{"compound": "Tb3GeCoSe7", "space_group": "#173", "method": "GGA-PBE", "E_f [eV/atom]": -1.48}
{"compound": "molybdenum aluminum selenide Mo4AlSe8", "space_group": "#216", "system": "starting from the F-43m structure", "method": "GGA-PBE", "E_f [eV/atom]": -0.63}
{"compound": "Sr2ZrPbO6", "space_group": "P4/mmm", "method": "r²SCAN", "remark": "doubtful: it includes the strain energy of another functional's geometry", "E_f [eV/atom]": -2.72}
{"compound": "ordered CGe2.5Si2.5", "space_group": "#156", "method": "PET-OMat-S (machine-learned potential)", "E_f [eV/atom]": 0.39}
{"compound": "Nb6AlAs", "space_group": "Pm-3", "method": "LAK", "E_f [eV/atom]": -0.32}
{"compound": "zirconium niobium nitride Zr6NbN7", "space_group": "#166", "method": "AM05", "remark": "doubtful: it includes the strain energy of another functional's geometry", "E_f [eV/atom]": -1.95}
{"compound": "Fe2CoNi intermetallic", "space_group": "#187", "method": "MS2", "remark": "doubtful: it includes the strain energy of another functional's geometry", "E_f [eV/atom]": 0.11}
{"compound": "Ru4CSi3", "space_group": "R3", "method": "GGA-PBE", "remark": "doubtful: it includes the strain energy of another functional's geometry", "E_f [eV/atom]": -0.18}
{"compound": "tin(II) selenide", "space_group": "#186", "method": "LDA", "E_f [eV/atom]": -0.21, "observed": "SnSe (Pnma): formation enthalpy -21.5 kcal/mol (298 K)"}
{"compound": "rubidium indium iron fluoride Rb2InFeF6", "space_group": "#225", "method": "PBE+U", "E_f [eV/atom]": -2.70}
{"compound": "tantalum vanadium oxide TaVO4", "space_group": "#14", "method": "LAK", "remark": "doubtful: it includes the strain energy of another functional's geometry", "E_f [eV/atom]": -3.07}
{"compound": "ordered InTe0.25Se0.25S0.5", "space_group": "#156", "system": "ordering with P3m1 symmetry, 12% of pairs unlike", "method": "PET-OMAD-S (machine-learned potential)", "remark": "doubtful: it includes the strain energy of another functional's geometry", "E_f [eV/atom]": -0.42}
{"compound": "potassium lanthanum titanium oxide KLaTi2O6", "space_group": "#123", "method": "GGA-PBE", "E_f [eV/atom]": -3.03}
{"compound": "BiVTe4", "space_group": "C2/m", "method": "r²SCAN", "remark": "doubtful: it includes the strain energy of another functional's geometry", "E_f [eV/atom]": -0.16}
{"compound": "ReMoP2Br2", "space_group": "#187", "method": "PET-OMat-S (machine-learned potential)", "remark": "doubtful: it includes the strain energy of another functional's geometry", "E_f [eV/atom]": 0.02}
{"compound": "manganese gold antimonide MnAuSb", "space_group": "#129", "method": "GGA-PBEsol", "remark": "not the ground state", "E_f [eV/atom]": 0.30}